According to HSE06+D3, F4Xe [I4/m] (P = 8 GPa) has a calculated band gap of 4.76 eV. According to HSE06, HfRh [P4/mmm] has a calculated band gap of 0.00 eV. When HfRh (phase not stated) is measured, the band gap is 0 eV (a metal, no gap).